Computed values

Formula  System  Functional  Remark  Result
near-interfacial V_O defect with one N atom added, a-Al2O3 on a-In3GaZn2O8  5.2 Å into the a-Al2O3 from interface 1  HISS  one site in one model; a nearby site is lower; a lower state of another sort isn't counted; a lower structure may be missing; not checked against measurements  binding energy (positive if bound) relative to a free N atom (Fermi level at the VBM of amorphous In3GaZn2O8) 0.00 eV; binding energy (positive if bound) relative to a free N atom (Fermi level at mid-gap of amorphous In3GaZn2O8) 1.59 eV; binding energy (positive if bound) relative to a free N atom (Fermi level at the CBM of amorphous In3GaZn2O8) 5.06 eV
near-interfacial V_O defect with one N atom added, a-HfO2 on a-InGaZn4O7  1.0 Å into the a-HfO2 from interface 1  r2SCAN  one site in one model; not checked against measurements  binding energy (positive if bound) relative to a free N atom (charge 0 before and after) 5.28 eV